First-principles data

Ti2AlN [P63/mmc] by AM05 → density of states within about 0.4 eV of the Fermi level 0.439 states/eV per atom
IrNi2 [I4/mmm, tetragonal] by HSE → bulk modulus 265 GPa
Pu2O2ICl [P4mm, tetragonal] by PBEsol+U+SOC → largest spin moment on one atom 4.789 μB, largest orbital moment on one atom, in size 4.288 μB
ZnIn2Se2S2 [Cmm2] by HLE17 → hole mass (harmonic mean over directions) 0.497 m_e
Cr3Co [Pm-3n], neutral Co vacancy, 32-atom cell, Cr-rich by r²SCAN+rVV10 → defect formation energy 4.06 eV
(110)-oriented HfTiMoPd surface [P4mm, tetragonal], thickness t = 6.8 Å by HSE → density of states within about 0.2 eV of the Fermi level 0.531 states/eV per atom
Zr2ZnSi [Amm2, orthorhombic] by LDA → density of states within about 0.4 eV of the Fermi level 0.676 states/eV per atom
KRhSe2 [C2/m, monoclinic] by PET-OMat-S (machine-learned potential) → bulk modulus 52 GPa
NbPt3 [I4/mmm, tetragonal], Pd(Pt) (site 1 of 2), with 6.67% palladium by r²SCAN → density of states within about 0.4 eV of the Fermi level 0.498 states/eV per atom
NbMoS4 [Cm], sheet, 1 layer by rev-vdW-DF2 → cleavage energy 0.45 J/m²
half-Heusler yttrium palladium bismuthide, V(Bi)^{×}, 24-site supercell, all Δμ = 0 relative to the elemental phases by HSE (remark: doubtful: it includes the strain energy of another functional's geometry) → defect formation energy 3.99 eV
In2PSb [P3m1, trigonal], In(P)^{×} (site 2 of 3), 36 atoms per supercell by r²SCAN (remark: doubtful: the moment doesn't fit the electron count, so bands are partly filled on this k-mesh) → net spin moment of the cell 1.198 μB, largest spin moment on one atom 0.143 μB